First-principles data

| crystal | symmetry | system | method | remark | result |
|---|---|---|---|---|---|
| cuprite (red copper oxide) | - | O-site N (N<sub>O</sub>), lowest formation energy configuration for each q | DD-r²SCAN | the supercell may bias an open shell's anisotropy; not checked against measurements | minimum dE_f/dε over defect orientations for biaxial tensile strain in the (001) plane, q = +1, E<sub>F</sub> at the VBM -20 meV/%; maximum dE_f/dε over defect orientations for biaxial tensile strain in the (001) plane, q = +1, E<sub>F</sub> at the VBM 42 meV/%; lowest slope of formation energy vs. tensile strain among defect orientations, uniaxial stress along [110], charge +1, Fermi level at the valence band maximum -12 meV/%; upper limit over orientations of the formation energy vs. tensile strain slope, uniaxial stress along [110], charge +1, Fermi energy at the valence band edge 12 meV/% |
| monoclinic HfO2 | P21/c | C on O's site next to a vacancy of O, in its lowest form at each charge | DD-r²SCAN | the supercell may bias an open shell's anisotropy; not checked against measurements | change in formation energy per unit tensile biaxial strain in the (001) plane for charge state -1 with the Fermi level at the valence band maximum -70 meV/%; slope of defect formation energy vs. tensile strain, uniaxial stress along [100], charge -1, Fermi level at the valence band edge -86 meV/% |
| hexagonal lanthanum sesquioxide | P-3m1, trigonal | La-site Cr (Cr<sub>La</sub>), lowest formation energy configuration for each q | DD-r²SCAN | the supercell may bias an open shell's anisotropy; not checked against measurements | dE_f/dε for biaxial strain in the (001) plane, tension positive, q = 0 170 meV/%; minimum ∂E<sub>form</sub>/∂ε over orientations, uniaxial tension along [100] with lateral relaxation, charge state 0 18 meV/%; rate of change of the formation energy with uniaxial-stress tensile strain along [100], q = 0, highest value over orientations 62 meV/% |
| cubic yttrium sesquioxide | Ia-3, cubic | O monovacancy neighboring an O monovacancy (V<sub>O</sub>–V<sub>O</sub>), lowest formation energy configuration for each q | DD-r²SCAN | the supercell may bias an open shell's anisotropy; not checked against measurements | minimum dE_f/dε over defect orientations for biaxial tensile strain in the (001) plane, q = +1, E<sub>F</sub> at the VBM -32 meV/%; maximum dE_f/dε over defect orientations for biaxial tensile strain in the (001) plane, q = +1, E<sub>F</sub> at the VBM 6 meV/%; lowest slope of formation energy vs. tensile strain among defect orientations, uniaxial stress along [110], charge +1, Fermi level at the valence band maximum -20 meV/%; upper limit over orientations of the formation energy vs. tensile strain slope, uniaxial stress along [110], charge +1, Fermi energy at the valence band edge 25 meV/% |
| ordered Hf<sub>0.5</sub>Zr<sub>0.5</sub>O<sub>2</sub> | Pc, monoclinic | O-site F (F<sub>O</sub>), chemically ordered alloy, most stable configuration at every charge state | HSE06 | the supercell may bias an open shell's anisotropy; not checked against measurements | dE_f/dε for biaxial strain in the (001) plane, tension positive, q = 0 -25 meV/%; formation energy change per unit tensile strain under [100] uniaxial stress, defect charge 0 5 meV/% |
| rutile tin(IV) oxide | P4<sub>2</sub>/mnm, tetragonal | Sn-site Ag (Ag<sub>Sn</sub>), lowest formation energy configuration for each q | r2SCAN | the supercell may bias an open shell's anisotropy; not checked against measurements | change in formation energy per unit tensile biaxial strain in the (001) plane for charge state -1 with the Fermi level at the valence band maximum -56 meV/%; slope of defect formation energy vs. tensile strain, uniaxial stress along [100], charge -1, Fermi level at the valence band edge -11 meV/% |
| beta-Si3N4 | P63/m | Ir on Si's site, in its lowest form at each charge | r2SCAN | the supercell may bias an open shell's anisotropy; not checked against measurements | dE_f/dε for biaxial strain in the (001) plane, tension positive, q = 0 -165 meV/%; minimum ∂E<sub>form</sub>/∂ε over orientations, uniaxial tension along [100] with lateral relaxation, charge state 0 -180 meV/%; rate of change of the formation energy with uniaxial-stress tensile strain along [100], q = 0, highest value over orientations 31 meV/% |
| MgO | Fm-3m | Li on Mg's site next to a vacancy of Mg, in its lowest form at each charge | r2SCAN | the supercell may bias an open shell's anisotropy; not checked against measurements | minimum dE_f/dε over defect orientations for biaxial tensile strain in the (001) plane, charge state 0 -90 meV/%; maximum dE_f/dε over defect orientations for biaxial tensile strain in the (001) plane, charge state 0 19 meV/%; minimum ∂E<sub>form</sub>/∂ε over orientations, uniaxial tension along [110] with lateral relaxation, charge state 0 -43 meV/%; rate of change of the formation energy with uniaxial-stress tensile strain along [110], q = 0, highest value over orientations 51 meV/% |
| monoclinic ZrO2 | P21/c | Tc on Zr's site, in its lowest form at each charge | HSE06 | the supercell may bias an open shell's anisotropy; not checked against measurements | change in formation energy per unit tensile biaxial strain in the (001) plane for charge state +1 with the Fermi level at the valence band maximum 130 meV/%; slope of defect formation energy vs. tensile strain, uniaxial stress along [100], charge +1, Fermi level at the valence band edge 59 meV/% |
| β-gallium sesquioxide | C2/m, monoclinic | O-site Cl neighboring Ga-site Li (Cl<sub>O</sub>–Li<sub>Ga</sub>), lowest formation energy configuration for each q | DD-r²SCAN | the supercell may bias an open shell's anisotropy; not checked against measurements | dE_f/dε for biaxial strain in the (001) plane, tension positive, q = 0 -162 meV/%; formation energy change per unit tensile strain under [100] uniaxial stress, defect charge 0 -46 meV/% |
| rhombohedral lanthanum aluminium oxide | R-3c, rhombohedral | O monovacancy neighboring an O monovacancy (V<sub>O</sub>–V<sub>O</sub>), lowest formation energy configuration for each q | HSE06 | rough, as the host's stress is far from linear; the supercell may bias an open shell's anisotropy; not checked against measurements | change in formation energy per unit tensile biaxial strain in the (001) plane for charge state +1 with the Fermi level at the valence band maximum 20 meV/%; lowest slope of formation energy vs. tensile strain among defect orientations, uniaxial stress along [100], charge +1, Fermi level at the valence band maximum -2 meV/%; upper limit over orientations of the formation energy vs. tensile strain slope, uniaxial stress along [100], charge +1, Fermi energy at the valence band edge 12 meV/% |
| bixbyite In2O3 | Ia-3 | Cu on In's site, in its lowest form at each charge | HSE06 | the supercell may bias an open shell's anisotropy; not checked against measurements | dE_f/dε for biaxial strain in the (001) plane, tension positive, q = 0 93 meV/%; minimum ∂E<sub>form</sub>/∂ε over orientations, uniaxial tension along [110] with lateral relaxation, charge state 0 23 meV/%; rate of change of the formation energy with uniaxial-stress tensile strain along [110], q = 0, highest value over orientations 40 meV/% |
| alpha-aluminum(III) oxide | - | Al-site Sb (Sb<sub>Al</sub>), lowest formation energy configuration for each q | r2SCAN | the supercell may bias an open shell's anisotropy; not checked against measurements | change in formation energy per unit tensile biaxial strain in the (001) plane for charge state -1 with the Fermi level at the valence band maximum -657 meV/%; slope of defect formation energy vs. tensile strain, uniaxial stress along [100], charge -1, Fermi level at the valence band edge -232 meV/% |
| indium gallium zinc oxide | P2/m, monoclinic | O monovacancy neighboring a Zn monovacancy (V<sub>O</sub>–V<sub>Zn</sub>), ordered cation sublattice, most stable configuration taken separately for each charge state | HSEsol | the supercell may bias an open shell's anisotropy; not checked against measurements | change in formation energy per unit tensile biaxial strain in the (001) plane for charge state +1 with the Fermi level at the valence band maximum -101 meV/%; slope of defect formation energy vs. tensile strain, uniaxial stress along [100], charge +1, Fermi level at the valence band edge -71 meV/% |
| zirconium(IV) silicate | I4<sub>1</sub>/amd, tetragonal | Si monovacancy (V<sub>Si</sub>), lowest formation energy configuration for each q | HSE06 | a doubtful state; the supercell may bias an open shell's anisotropy; not checked against measurements | change in formation energy per unit tensile biaxial strain in the (001) plane for charge state -1 with the Fermi level at the valence band maximum -119 meV/%; lowest slope of formation energy vs. tensile strain among defect orientations, uniaxial stress along [100], charge -1, Fermi level at the valence band maximum -66 meV/%; upper limit over orientations of the formation energy vs. tensile strain slope, uniaxial stress along [100], charge -1, Fermi energy at the valence band edge -48 meV/% |
| α-quartz silicon(IV) oxide | - | Si-site Os (Os<sub>Si</sub>), lowest formation energy configuration for each q | DD-r²SCAN | the supercell may bias an open shell's anisotropy; not checked against measurements | change in formation energy per unit tensile biaxial strain in the (001) plane for charge state -1 with the Fermi level at the valence band maximum -3 meV/%; lowest slope of formation energy vs. tensile strain among defect orientations, uniaxial stress along [100], charge -1, Fermi level at the valence band maximum -62 meV/%; upper limit over orientations of the formation energy vs. tensile strain slope, uniaxial stress along [100], charge -1, Fermi energy at the valence band edge 31 meV/% |